CH2C(CH2)NCHCH adsorbed on the (010) surface of NiSi with mixed Ni/Si termination (lattice parameters b < a < c) by rev-vdW-DF2 => nearest surface Si distance from adsorbate C 1.86 Å, nearest surface Ni distance from adsorbate C 2.21 Å, nearest surface Si distance from adsorbate N 1.80 Å, longest C-C bond length in the adsorbate 1.48 Å, longest intra-adsorbate C-N bond length 1.44 Å